Simulation summary

Q: What does LAK on r²SCAN geometries give for F-43m InSb containing 4.5×10²⁰ cm⁻³ of Sn_In defects (3.12% of In sites) (neutral dopants in a periodic supercell, lattice constants fixed at the undoped r2SCAN+rVV10 values, without SOC) (remark: the same calculation in HSE06 missed its lab check; the sampled k-points may miss some valleys)?
A: The rise of the absorption edge (undoped host with as many electrons in jellium) is 0.930 eV, the optical effective mass (undoped host with as many electrons in jellium) is 0.185 m_e and the unscreened plasma energy (undoped host with as many electrons in jellium) is 1.83 eV.

Task: estimate the HSE06 on r²SCAN geometries result for F-43m GaAs containing 6.9×10²⁰ cm⁻³ of Ca_Ga defects (3.12% of Ga sites) (without spin-orbit coupling, periodic arrangement of neutral dopant atoms, undoped bulk r2SCAN cell dimensions) (remark: this method missed its lab check).
Answer: rise of the absorption edge (undoped host with as many holes in rigid bands) 0.437 eV, optical effective mass (undoped host with as many holes in rigid bands) 0.403 m_e and unscreened plasma energy (undoped host with as many holes in rigid bands) 1.53 eV

Q: What does r2SCAN give for InGaZnO4 (R3m) with Tl on 11.1% of the Zn sites (1.4×10²¹ cm⁻³) (crystal with Ga and Zn in separate layers, periodic array of neutral dopants, at the undoped r2SCAN lattice, no spin-orbit coupling) (remark: the same calculation in HSE06 missed its lab check)?
A: The rise of the absorption edge (undoped host with as many electrons in rigid bands) is 1.350 eV, the optical effective mass (undoped host with as many electrons in rigid bands) is 0.467 m_e and the unscreened plasma energy (undoped host with as many electrons in rigid bands) is 2.01 eV.

Task: estimate the TASK on r²SCAN geometries result for ZnSe (F-43m) with a substitutional aluminum concentration of 1.4×10²¹ cm⁻³ (6.25% of the zinc sublattice) (without spin-orbit coupling, periodic arrangement of neutral dopant atoms, undoped bulk r2SCAN cell dimensions) (remark: the same calculation in HSE06 missed its lab check; the sampled k-points may miss some valleys).
Answer: rise of the absorption edge (undoped host with as many electrons in jellium) 1.284 eV, optical effective mass (undoped host with as many electrons in jellium) 0.426 m_e and unscreened plasma energy (undoped host with as many electrons in jellium) 2.11 eV

Q: What does TASK on r²SCAN+rVV10 geometries give for 2H-MoTe2 (P63/mmc) with I on 2.08% of the Te sites (5.4×10²⁰ cm⁻³) (bulk layered crystal, periodic array of neutral dopants, at the undoped r2SCAN+rVV10 lattice, no spin-orbit coupling) (remark: the same calculation in HSE06 missed its lab check; the sampled k-points may miss some valleys)?
A: The rise of the absorption edge (undoped host with as many electrons in jellium) is 0.068 eV, the optical effective mass (undoped host with as many electrons in jellium) is 0.715 m_e and the unscreened plasma energy (undoped host with as many electrons in jellium) is 1.02 eV.

Q: What does TASK on r²SCAN geometries give for InSb (F-43m) with Se on 6.25% of the Sb sites (9.0×10²⁰ cm⁻³) (periodic array of neutral dopants, at the undoped r2SCAN+rVV10 lattice, no spin-orbit coupling) (remark: the same calculation in HSE06 missed its lab check)?
A: The rise of the absorption edge (undoped host with as many electrons in rigid bands) is 1.219 eV, the optical effective mass (undoped host with as many electrons in rigid bands) is 0.215 m_e and the unscreened plasma energy (undoped host with as many electrons in rigid bands) is 2.40 eV.

Task: estimate the r2SCAN result for heavily Cd-doped GaAlAs2 (P-4m2) with 6.25% substitution on the Al sublattice (6.8×10²⁰ cm⁻³) (ordered alloy, neutral dopants in a periodic supercell, undoped r2SCAN lattice parameters, without SOC) (remark: the same calculation in HSE06 missed its lab check).
Answer: rise of the absorption edge 0.153 eV, optical effective mass of the holes 0.510 m_e and unscreened plasma energy 1.36 eV

Task: estimate the LAK on r²SCAN geometries result for CdTe (F-43m) with Na on 3.12% of the Cd sites (4.5×10²⁰ cm⁻³) (periodic array of neutral dopants, at the undoped r2SCAN+rVV10 lattice, no spin-orbit coupling) (remark: the same calculation in HSE06 missed its lab check).
Answer: rise of the absorption edge (undoped host with as many holes in rigid bands) 0.250 eV, optical effective mass (undoped host with as many holes in rigid bands) 0.619 m_e and unscreened plasma energy (undoped host with as many holes in rigid bands) 1.00 eV

Task: estimate the r²SCAN on r²SCAN+rVV10 geometries result for γ-InSe (R3m) with 6.25 % of the Se atoms substituted by As, i.e. 1.1×10²¹ As per cm³ (no SOC, bulk layered, periodic neutral dopants at the undoped r2SCAN+rVV10 lattice constants, 3m site beside 3 In, lower half of the layer in z) (remark: the same calculation in HSE06 missed its lab check; another form is close in energy, and other methods may prefer it).
Answer: rise of the absorption edge (undoped host with as many holes in rigid bands) 0.889 eV, optical effective mass (undoped host with as many holes in rigid bands) 0.668 m_e and unscreened plasma energy (undoped host with as many holes in rigid bands) 1.48 eV

Q: What does HSE06 on r²SCAN geometries give for substitutionally Ga-doped w-CdSe (P6₃mc), Ga_Cd at 2.78% site fraction of the Cd sublattice, 4.9×10²⁰ cm⁻³ (neutral dopants in a periodic supercell, lattice constants fixed at the undoped r2SCAN+rVV10 values, without SOC) (remark: this method missed its lab check)?
A: The rise of the absorption edge (undoped host with as many electrons in rigid bands) is 1.262 eV, the optical effective mass (undoped host with as many electrons in rigid bands) is 0.315 m_e and the unscreened plasma energy (undoped host with as many electrons in rigid bands) is 1.46 eV.

Task: estimate the LAK on r²SCAN geometries result for heavily Si-doped GaAlAs2 (P-4m2) with 6.25% substitution on the Al sublattice (6.8×10²⁰ cm⁻³) (ordered alloy, neutral dopants in a periodic supercell, undoped r2SCAN lattice parameters, without SOC) (remark: the same calculation in HSE06 missed its lab check).
Answer: rise of the absorption edge (undoped host with as many electrons in rigid bands) 0.254 eV, optical effective mass (undoped host with as many electrons in rigid bands) 0.354 m_e and unscreened plasma energy (undoped host with as many electrons in rigid bands) 1.63 eV

Q: What does HSE06 on r²SCAN geometries give for InAs (F-43m) with Sn on 3.12% of the As sites (5.6×10²⁰ cm⁻³) (periodic array of neutral dopants, at the undoped r2SCAN+rVV10 lattice, no spin-orbit coupling) (remark: this method missed its lab check)?
A: The rise of the absorption edge is 0.232 eV.

Task: estimate the LAK on r²SCAN+rVV10 geometries result for P-doped γ-InSe (space group R3m), 2% P on the Se sublattice, 3.4×10²⁰ cm⁻³ (no SOC, bulk layered, periodic neutral dopants at the undoped r2SCAN+rVV10 lattice constants, 3m site beside 3 In, lower half of the layer in z) (remark: the same calculation in HSE06 missed its lab check; another form is close in energy, and other methods may prefer it).
Answer: rise of the absorption edge (undoped host with as many holes in rigid bands) 0.460 eV, optical effective mass (undoped host with as many holes in rigid bands) 0.504 m_e and unscreened plasma energy (undoped host with as many holes in rigid bands) 0.964 eV

Q: What does r2SCAN give for F-43m CdTe containing 4.5×10²⁰ cm⁻³ of I_Te defects (3.12% of Te sites) (neutral dopants in a periodic supercell, lattice constants fixed at the undoped r2SCAN+rVV10 values, without SOC) (remark: the same calculation in HSE06 missed its lab check; the sampled k-points may miss some valleys)?
A: The rise of the absorption edge (undoped host with as many electrons in jellium) is 1.101 eV, the optical effective mass (undoped host with as many electrons in jellium) is 0.360 m_e and the unscreened plasma energy (undoped host with as many electrons in jellium) is 1.32 eV.

Task: estimate the LAK on r²SCAN geometries result for F-43m ZnTe containing 2.8×10²⁰ cm⁻³ of P_Te defects (1.56% of Te sites) (neutral dopants in a periodic supercell, lattice constants fixed at the undoped r2SCAN+rVV10 values, without SOC) (remark: the same calculation in HSE06 missed its lab check).
Answer: rise of the absorption edge (undoped host with as many holes in rigid bands) 0.192 eV, optical effective mass (undoped host with as many holes in rigid bands) 0.517 m_e and unscreened plasma energy (undoped host with as many holes in rigid bands) 0.861 eV

Q: What does LAK on r²SCAN geometries give for F-43m InAs containing 5.6×10²⁰ cm⁻³ of Hg_In defects (3.12% of In sites) (neutral dopants in a periodic supercell, lattice constants fixed at the undoped r2SCAN+rVV10 values, without SOC) (remark: the same calculation in HSE06 missed its lab check)?
A: The rise of the absorption edge is 0.252 eV, the optical effective mass of the holes is 0.491 m_e and the unscreened plasma energy is 1.25 eV.

Q: What does r2SCAN give for F-43m GaSb containing 5.5×10²⁰ cm⁻³ of Te_Sb defects (3.12% of Sb sites) (neutral dopants in a periodic supercell, lattice constants fixed at the undoped r2SCAN+rVV10 values, without SOC) (remark: the same calculation in HSE06 missed its lab check; the sampled k-points may miss some valleys)?
A: The rise of the absorption edge (undoped host with as many electrons in jellium) is 0.587 eV, the optical effective mass (undoped host with as many electrons in jellium) is 0.170 m_e and the unscreened plasma energy (undoped host with as many electrons in jellium) is 2.11 eV.

Q: What does TASK on r²SCAN geometries give for F-43m CdTe containing 4.5×10²⁰ cm⁻³ of Al_Cd defects (3.12% of Cd sites) (neutral dopants in a periodic supercell, lattice constants fixed at the undoped r2SCAN+rVV10 values, without SOC) (remark: the same calculation in HSE06 missed its lab check; the sampled k-points may miss some valleys)?
A: The rise of the absorption edge (undoped host with as many electrons in jellium) is 0.965 eV, the optical effective mass (undoped host with as many electrons in jellium) is 0.394 m_e and the unscreened plasma energy (undoped host with as many electrons in jellium) is 1.26 eV.

Task: estimate the r2SCAN result for GaSb (F-43m) with a substitutional sulfur concentration of 1.1×10²¹ cm⁻³ (6.25% of the antimony sublattice) (neutral dopants in a periodic supercell, lattice constants fixed at the undoped r2SCAN+rVV10 values, without SOC) (remark: the same calculation in HSE06 missed its lab check; the sampled k-points may miss some valleys).
Answer: rise of the absorption edge (undoped host with as many electrons in jellium) 0.699 eV, optical effective mass (undoped host with as many electrons in jellium) 0.204 m_e and unscreened plasma energy (undoped host with as many electrons in jellium) 2.73 eV

Q: What does r²SCAN on r²SCAN+rVV10 geometries give for γ-InSe (R3m) with Cd on 3.12% of the In sites (5.3×10²⁰ cm⁻³) (bulk layered crystal, periodic array of neutral dopants, site beside 3 Se and 1 In (in its layer's lower half, along z), at the undoped r2SCAN+rVV10 lattice, site symmetry 3m, no spin-orbit coupling) (remark: the same calculation in HSE06 missed its lab check; another form is close in energy, and other methods may prefer it)?
A: The rise of the absorption edge (undoped host with as many holes in rigid bands) is 0.611 eV, the optical effective mass (undoped host with as many holes in rigid bands) is 0.548 m_e and the unscreened plasma energy (undoped host with as many holes in rigid bands) is 1.16 eV.

Task: estimate the LAK on r²SCAN geometries result for F-43m GaAs containing 6.9×10²⁰ cm⁻³ of Sn_As defects (3.12% of As sites) (without spin-orbit coupling, periodic arrangement of neutral dopant atoms, undoped bulk r2SCAN cell dimensions) (remark: the same calculation in HSE06 missed its lab check).
Answer: rise of the absorption edge 0.178 eV

Q: What does TASK on r²SCAN geometries give for In2O3 (Ia-3) with P on 3.12% of the In sites (9.5×10²⁰ cm⁻³) (periodic array of neutral dopants, site beside 6 O, at the undoped r2SCAN lattice, site symmetry 2, no spin-orbit coupling) (remark: the same calculation in HSE06 missed its lab check)?
A: The rise of the absorption edge (undoped host with as many electrons in rigid bands) is 1.623 eV, the optical effective mass (undoped host with as many electrons in rigid bands) is 0.461 m_e and the unscreened plasma energy (undoped host with as many electrons in rigid bands) is 2.39 eV.

Task: estimate the TASK on r²SCAN geometries result for F-43m ZnSe containing 6.9×10²⁰ cm⁻³ of Cl_Se defects (3.12% of Se sites) (without spin-orbit coupling, periodic arrangement of neutral dopant atoms, undoped bulk r2SCAN cell dimensions) (remark: the same calculation in HSE06 missed its lab check; the sampled k-points may miss some valleys).
Answer: rise of the absorption edge (undoped host with as many electrons in jellium) 1.122 eV, optical effective mass (undoped host with as many electrons in jellium) 0.409 m_e and unscreened plasma energy (undoped host with as many electrons in jellium) 1.52 eV

Q: What does HSE06 on r²SCAN geometries give for ZnSe (F-43m) with P on 3.12% of the Se sites (6.9×10²⁰ cm⁻³) (periodic array of neutral dopants, at the undoped r2SCAN lattice, no spin-orbit coupling) (remark: this method missed its lab check)?
A: The rise of the absorption edge is 0.183 eV, the optical effective mass of the holes is 0.679 m_e and the unscreened plasma energy is 1.18 eV.